ωB97M-V/SMD//B3LYP-D4 gives the second transition state in the aqueous cleavage of the Ge-Ge bond of Ge(GeH3)(OH)2-GeH3 (a cluster model of germanium) by HF (2 further explicit waters, etchant at 1 mol/L, direct path with no adduct; at this point: H transfer) a net atomic charge of the germanium centre from intrinsic atomic orbitals of 1.40 e and an intrinsic atomic orbital (IAO) charge of the departing germanium of -0.24 e.
r²SCAN predicts that migration of C atoms along the symmetric Σ7 [-111] tilt grain boundary on the (321) plane in fcc Cu (remark: this method missed its lab check) has a segregation energy, E_seg, with respect to the most stable bulk site in Cu (negative for attraction) of -0.70 eV.
r²SCAN predicts that BAs [#216] (uniaxial tension along [100] superimposed on a constant hydrostatic pressure of 4 GPa, other stress components relaxed, stress and strain relative to the hydrostatic state) has a volume change at 15% tensile strain of 11.1 %, a volume change at 17.5% tensile strain of 13.2 %, a volume change at 20% tensile strain of 15.6 %, a volume change at 22.5% tensile strain of 18.1 %, a volume change at 25% tensile strain of 20.7 % and a volume change at 27.5% tensile strain of 23.1 %.
harmonic transition-state theory on rev-vdW-DF2 gives the reaction AlH3(N(CH3)3)* → AlH2(N(CH3)3)* + H* on Al-terminated Al3Ti(110) precovered with 10.0 Cl per nm² (1.4 nm² surface supercell) (remark: this method missed its lab check on clean surfaces' barriers; the layer has a lower arrangement that the search missed; the surface itself rearranges; the layer rearranges into a higher form than its reference, and a lower one may exist; may include a further rebuilding of the surface; any barrier to entering the layer is left out; no saddle, and the path may rise further; may be too fast, as any rise to the separated fragments isn't counted) a log10 of the reactive sticking coefficient at 300 °C, neglecting site blocking by the layer of -0.4.
PBE0-D3(BJ)//ωB97X-D3(BJ) gives the gas-phase dissociative ionization e⁻ + Hf(GeH3)(NMe2)3 → Hf(NMe2)3⁺ + GeH3 + 2 e⁻ (remark: not checked against measurements) a thermochemical threshold at 0 K of 8.35 eV.
PBEsol gives polar orthorhombic (Pca21) Hf0.5Zr0.5O2 ((011) film with εxx = εyy = -3% in the film plane, one Hf16Zr16O64 SQS supercell, homogeneous reversal, former spacer layers carrying the polarization afterwards and former polar layers acting as spacers) (remark: the same calculation in r2SCAN+rVV10 missed its lab check; real films switch at far lower fields) an intrinsic coercive field from max. dE/dP along the path, forward switching of 11.0 MV/cm and an intrinsic Ec from the steepest slope of the path (backward) of 11.0 MV/cm.
HSE06 on r2SCAN geometries gives a Zn atom (bonded to 4 O; 3.26 Å from the defect) at an O vacancy (charge 0; the missing O was bonded to 3 Ga; nearest metals Ga at 1.5 Å, Ga at 1.5 Å, Ga at 2.0 Å, Ga at 3.2 Å and Zn at 3.3 Å) in amorphous gallium-zinc oxide (5:1 Ga:Zn) (remark: such values missed their lab check; a learned potential made the glass) a QCC C_Q for Zn-67 of -17.0 MHz.
LAK with a full core hole on r2SCAN geometries gives an O atom (neighbours In at 2.21 Å (which has 5 O), In at 2.29 Å (5 O), In at 2.31 Å (5 O), In at 2.39 Å (5 O); 1.84 Å from the defect) at an O vacancy (charge +2; the missing O was bonded to 4 In and 1 Zn; nearest metals In at 2.3 Å, In at 2.3 Å, Zn at 2.4 Å, In at 2.4 Å and In at 2.5 Å) in amorphous indium-zinc oxide (2:1 In:Zn) (broadening of 1 eV, energy axis shifted so the ZnO peak matches experiment) (remark: such values missed their lab check; a learned potential made the glass) an E_onset (O K-edge, σ = 0.25 Mb) of 531.06 eV, a centroid energy of the O K-edge absorption spectrum between 528 and 548 eV of 537.80 eV, a photon energy of the 1st of 3 absorption maxima at the oxygen K edge of 532.2 eV, an energy position of oxygen K-edge XANES peak 2 of 3 of 537.6 eV and an O K-edge XANES peak position (peak 3 of 3) of 543.0 eV.
ωB97X-D3(BJ) gives the bimolecular oxidative-addition reaction between Pt(CH3)2(CO)2(g) and GeH4(g) producing PtH(GeH3)(CH3)2(CO)2(g) a Pt Hirshfeld charge (first reactant) of 0.27 e, an internuclear distance of the reacting Ge–H bond in the second reactant of 1.53 angstrom, a second-reactant Mayer bond order for the Ge–H bond that undergoes reaction of 0.96 and a q_Hirshfeld(Ge) in reactant 2 of 0.24 e.
r2SCAN+rVV10 on r2SCAN geometries predicts that cleavage along the (11-20) plane of Zn [#194] (cleaved between atomic layers spaced 1.30 Å apart) (remark: not checked against measurements) has an unrelaxed cleavage energy (total for both faces) of 3.08 J/m^2 and a rigid-block cohesive strength estimated at the separation of maximum traction in r2SCAN of 17.8 GPa.
r2SCAN+rVV10 gives single Mg atom on Se-deficient freestanding monolayer 1T-HfSe2, with a closest pair of Se atoms removed from the top and bottom surfaces (remark: this method missed its lab check; the empty opening is metastable) an E_sheet + E_free atom − E_sheet+atom at the most stable site of 1.58 eV, an ETS (through-sheet penetration, free atom = 0) of -0.36 eV, an energy at the most stable site relative to bulk Mg of 0.24 eV, a saddle-point energy for Mg permeation through the sheet, relative to bulk Mg of 1.46 eV, a ΔE_min (ref. adatom on pristine sheet) of -0.27 eV and a relative energy of the pass-through transition state (zero: adatom on pristine sheet) of 0.95 eV.
rev-vdW-DF2 gives an ordered monolayer of the thiol C4H10S (R-SH → RS* + ½ H2, R = butyl) on adsorbate-free Re(0001) surface (packing density 4.36 molecules/nm², 2 per supercell) (remark: not checked against measurements) a ΔE_rxn per molecule (vs uncoated surface + gas, negative if favourable) of -2.30 eV, a ΔE_rxn per unit area (vs uncoated surface + gas, negative if exothermic) of -10.0 eV/nm² and a substrate work function before coating of 5.28 eV.
HSE06 on r2SCAN geometries gives an O atom (bonded to 4 Ga; 2.48 Å from the defect) at an O vacancy (charge 0; the missing O was bonded to 3 Ga; nearest metals Ga at 1.6 Å, Ga at 1.7 Å, Ga at 1.8 Å, Ga at 3.2 Å and Ga at 3.4 Å) in am-Ga2O3 (remark: such values missed their lab check; a learned potential made the glass) a C_Q(¹⁷O) of -1.87 MHz.
r²SCAN predicts that Pt replacing Zr in monoclinic ZrO2 (net spin moment: 1 μB for charge -3, 0 μB for charge -4, metastable defect configuration for charge -4) (remark: one charge is never the lowest (negative U); it has rearranged away from the named sites; the host also self-traps holes; such values missed their lab check) has a photoluminescence linewidth at 0 K for recombination of a valence-band hole with the defect in charge state -4 of 0.46 eV.
r²SCAN gives a normal Si-Si bond with added nitrogen near the Si(001)/SiO2 interface in model 3 (distance from interface 1 into the Si: 1.6 Å) (remark: one site in one model; the defect moves or rebonds away from this site; its rebonding leaves an atom further out short of a bond; the same calculation in HSE06 missed its lab check) a defect level (+1/-1) above EV of silicon of 0.72 eV.
PBEsol on r2SCAN+rVV10 geometries predicts that an O vacancy at the 180° domain wall on (010) in polar orthorhombic (Pca2₁) HfO2 (with the tetragonal pattern reversed and the polar layers in register, which is locally Pbca, at -2% biaxial strain across the polar axis, charge +2, defect at (0.25, 0.75, 0.25) of the non-polar parent's cell, 3-fold O site, one defect per 52 Å² of wall, wall moving with oxygen crossing the cation plane) (remark: not checked against measurements) has a domain-wall motion barrier without the defect, for the same wall area of 0.724 eV.
LAK on r2SCAN geometries gives an H atom (neighbours Ga at 1.59 Å (which has 4 O), Ga at 1.96 Å (3 O); nearest O at 2.49 and 2.53 Å) at an O vacancy holding one H (charge -1; as H on metal; the missing O was bonded to 2 In and 2 Ga; nearest metals Ga at 1.6 Å, In at 2.1 Å, Ga at 2.2 Å, In at 2.8 Å and Zn at 3.4 Å) in amorphous In-Ga-Zn-O (In:Ga:Zn = 3:2:1) (remark: such values missed their lab check, which had only other elements; a learned potential made the glass; it may ionize in a larger cell; metals trap two of the electrons, and in HSE06 such forms are almost never as stable as charge +1) a C_Q(²H) of 0.079 MHz and a quadrupolar asymmetry parameter ηQ of 0.18.
HSE06 gives Cu on Zn's site next to a vacancy of O in wurtzite ZnO [P63mc] (net spin 1 μB at charge 0 and 0 μB at charge -1) (remark: one charge is never the lowest (negative U)) a trap level Et − Ev (0/−) of 1.83 eV and a trap depth Ec − Et (0/−) of 0.72 eV.
HSE06 predicts that Cu replacing Hf in hafnon (HfSiO4) (charge +1, spin 2, about C1 symmetry, nucleus: O with 1 Si at 1.71 Å and 1 Hf at 2.39 Å, 2.45 Å from the atom with the most spin) (remark: a lower, rearranged state exists) has a Fermi contact hyperfine coupling a_iso of ¹⁷O of -13.5 MHz, an anisotropic ¹⁷O hyperfine coupling constant b (A∥ = a + 2b) of -32.0 MHz, a ¹⁷O quadrupole coupling constant of -14.0 MHz, an electric field gradient asymmetry parameter of 0.38, an atomic spin population (Voronoi partitioning) of 0.871 electrons and a PAW-sphere s spin population of the atom of 0.013 electrons.
optB86b-vdW on r2SCAN geometries gives Ir replacing Nb in NbAl3 [#139] (element-rich limits at μi = μi(pure element) or where a vacancy formation energy reaches zero, other compounds neglected) (remark: not checked against measurements) a heat of solution of bulk iridium at the Nb-rich limit of 0.50 eV and a heat of solution of bulk iridium at the Al-rich limit of -1.18 eV.
r2SCAN+rVV10 predicts that the Mo/o-Hf0.5Zr0.5O2/Mo stack in short circuit ((001)-oriented Pca2_1 film, (110)-oriented metal) (8 cation planes, ordered alloy film, bcc Mo strained in-plane to the film, monodomain with abrupt interfaces, P from cubic fluorite, top electrode's first atomic layer swapped entirely for W, down-polarized (away from the top interface)) (remark: not checked against measurements) has a change of the top interface's conduction-band barrier relative to the unmodified interface of -0.05 eV.
r²SCAN gives C at the Σ5 (310)[001] symmetric tilt grain boundary in bcc Ta (one solute atom per 1.04 nm²) (remark: not checked against measurements; the host has moments that may be an artifact; the cut leaves faces that lie above the crystal's plain ones) a FS segregation energy with the solute in its most stable site on either fracture surface, interstitial site in bulk Ta as zero (negative = bound) of -0.65 eV.
HSE06 on r2SCAN geometries predicts that an O atom (bonded to 3 Ga; 3.97 Å from the defect) at an O vacancy (charge +2; the missing O was bonded to 1 In and 2 Zn; nearest metals Zn at 2.0 Å, In at 2.2 Å, Zn at 2.4 Å, Ga at 2.7 Å and Ga at 2.7 Å) in am-InGaZnO4 (remark: such values missed their lab check; a learned potential made the glass) has a C_Q(¹⁷O) of 5.23 MHz.
harmonic transition-state theory on r2SCAN+rVV10//rev-vdW-DF2 gives cleavage of hydrogen from surface-bound CHOH, with COH and H both staying adsorbed, on Ni2Al3(10-11) terminated by aluminum (remark: the same calculation in rev-vdW-DF2 missed its lab check on barriers) a log₁₀ of the forward rate constant kf (s⁻¹) at 200 °C of -1.8, a log₁₀ of the forward rate constant kf (s⁻¹) at 300 °C of 1.0, a log₁₀ of the forward rate constant kf (s⁻¹) at 400 °C of 2.9 and a log₁₀(k_−1/s⁻¹), reverse step, per site with θ = 1 for each reacting adsorbate, T = 300 °C of -1.4.
rev-vdW-DF2 gives the step HCOOH* + Br* → HCOO* + HBr* on Mo(321) with a preadsorbed Br coverage of 6.3 nm⁻² (1.11 nm² surface supercell) (remark: the layer rearranges into a higher form than its reference, and a lower one may exist) an O-H separation at the saddle point for the dissociating bond of 1.98 angstrom, a dTS(H-Br), forming bond of 1.47 angstrom, a ν_imag of the transition state (magnitude, slab frozen) of 337 cm-1, a Q_ads^TS (Bader, net) of -1.44 e and a zero-point energy correction to the forward activation energy of -0.13 eV.
HSE06 gives Ca replacing Al in zinc-blende AlP (using elemental reference phases for the atomic chemical potentials) (remark: not checked against measurements) an energy of defect formation with the Fermi level at the gap centre of 1.33 eV, a thermodynamically stable charge state at EF = E_VBM + Eg/2 of -1 e, a formation energy in the +1 charge state with the Fermi level at the valence band maximum of 1.70 eV, a formation energy in the 0 charge state with the Fermi level at the valence band maximum of 1.91 eV and a formation energy in the -1 charge state with the Fermi level at the valence band maximum of 2.48 eV.
r²SCAN gives an O vacancy holding one H in amorphous In-Mg oxide (In:Mg = 5:1) (site-averaged) (remark: a learned potential made the glass; not checked against measurements; the RPA puts such levels lower in energy; only 6 of 12 sites gave a value; leaves out sites that trap nothing, so probably too deep for the whole film; some of its traps are shallow in r2SCAN, and may ionise in a larger cell) a trap depth Ec − Et (+/−) of -1.19 eV and a trap depth below EC of the (+1/-1) level, after any downhill migration hop in each charge state of -1.25 eV.
r2SCAN+rVV10 predicts that initially clean α-Al2O3(1-102) after 1:2 replacement of oxygen by fluorine (1.6 O nm⁻² replaced) (surface unit cell of 1.22 nm²) (remark: a rebuilt layer, which a real surface needn't reach) has a ⟨q_Bader⟩ before modification, surface Al sites taking up 1 added F of 2.59 e, an average Bader charge on surface Al atoms with 1 added F, after surface modification of 2.60 e, a mean d(Al–O) of intact back bonds, pre-modification, surface Al receiving 1 added F of 1.909 angstrom and a mean Al–O back-bond length after modification, intact back bonds of surface Al bonded to 1 added F of 1.884 angstrom.
r2SCAN on r2SCAN+rVV10 geometries gives a surface N atom (bonded to 3 Ti, and to B of the adsorbate; 0.1 Å above the adsorbate-free surface's top heavy atom) beside the adsorbed product of the step N-H* + BCl3 → N-BCl2* + HCl on (111) face of TiN with NH filling all positions of the missing next nitrogen layer (adsorbate coverage of 1.08 per nm²) (remark: an idealized termination; the product may have lower forms) a Bader atomic charge q(N) in the electronic ground state of -1.91 e and a final-state Bader charge of N, including the core-hole charge of -1.56 e.
PW6B95-D3(BJ)//ωB97X-D3(BJ) predicts that the reactant complex of the gas-phase abstraction Sc(Me-amd)Cp2 + CH3 → Sc(CH3NC(CH3)NCH2)Cp2 + CH4 (doublet; Me-amd: N,N'-dimethylacetamidinate) (remark: not checked against measurements) has a relative enthalpy ΔH at 298 K (isolated reactants taken as zero) of -6.3 kJ/mol.
r²SCAN gives a Ga atom (bonded to 4 O; 3.56 Å from the defect) at interstitial H (charge -1; as H on metal; nearest metals Ga at 1.5 Å, In at 2.3 Å, Ga at 3.2 Å, In at 3.3 Å and Ga at 3.3 Å) in amorphous indium-gallium oxide (1:1 In:Ga) (remark: not checked against measurements; a learned potential made the glass; usually not the lowest form at this charge; without the cell's charged background, about 0.2 eV higher per unit of positive charge; with the core hole its sign may differ) an initial-state Ga 1s core-level binding energy shift relative to the Ga average in the defect-free film of -0.04 eV and an initial-state ΔBE(Ga 1s) vs. the same atom without the defect of -0.37 eV.
LC-ωPBE-D3(BJ)/SMD//B3LYP-D4 predicts that the aqueous SiF3-NHCH3 + HF2⁻ reaction (Si–N cleavage, SiCN cluster model) (plus 3 explicit H2O, etchant conc. 1 M, proceeding associatively) (remark: this method missed its lab check; no saddle was found, so a constrained structure stands in for it; in ωB97M-V/SMD it lies below a neighboring minimum, so is no barrier from that side) has a relative Gibbs energy of TS1 (Si-F formation, 25 °C, separated reactants taken as zero) of 28.0 kJ/mol.